Task: estimate the PBEsol ΔSCF on r2SCAN+rVV10 geometries result for a surface Rh atom (bonded to 9 Rh, and to Cl of the adsorbate; 0.1 Å above the adsorbate-free surface's top heavy atom; one of 5 alike) beside reacted BCl3 (split into BCl2 (on Rh) and Cl (on Rh)) on bare Rh(111) (coverage 1.01 per nm²) (remark: its lab check passed, but had no case like this; other products may be lower).
Answer: core-level Rh 3d5/2 binding energy (from the Fermi level, calibrated to one measured line) 306.88 eV and core-level Rh 3d5/2 binding-energy shift (relative to the substrate's own line) -0.34 eV